Simulation summary

ZrNb6Zn in Pmmm; r²SCAN; E_form -0.01 eV atom⁻¹
Sr2In5Al in P4/mmm, #123; r²SCAN; E_form -0.30 eV atom⁻¹
WRu2B5 in P-6m2, #187; r²SCAN; E_form -0.32 eV atom⁻¹
La2Rh3 in Cmce; r²SCAN; E_form -0.68 eV atom⁻¹
AgAuO3 in Cc, #9; r²SCAN+rVV10; E_form -0.15 eV atom⁻¹
YTc2Si2 in I4/mmm, #139; r²SCAN; E_form -0.66 eV atom⁻¹
Sr2HgAs2 in Cmc2_1, #36; r²SCAN+rVV10; E_form -1.07 eV atom⁻¹
(HF)2(NOF3) in Pm, #6; optB86b-vdW; E_form -1.05 eV atom⁻¹
LaTeCl in P4/nmm, #129; r²SCAN+rVV10; E_form -2.36 eV atom⁻¹
ZnThN2 in R-3m; r²SCAN; E_form -1.12 eV atom⁻¹
KCu4S3 in P4/mmm, #123; r²SCAN+rVV10; E_form -0.53 eV atom⁻¹
Hg3AlOF7 in P3m1, #156; r²SCAN+D4; E_form -2.07 eV atom⁻¹
Li3CrF4 in P4/mmm, #123; r²SCAN+U; E_form -2.57 eV atom⁻¹
lanthanum sesquioxide in Cmc2_1, #36; r²SCAN; E_form -3.66 eV atom⁻¹ [measured: La2O3 (A-type hexagonal, P-3m1): formation enthalpy = -1790 kJ/mol (298 K)]
Ba7PbCl16 in Fm-3m; r²SCAN+rVV10; E_form -2.81 eV atom⁻¹
BaPd3In2 in P6mm, #183; r²SCAN; E_form -0.71 eV atom⁻¹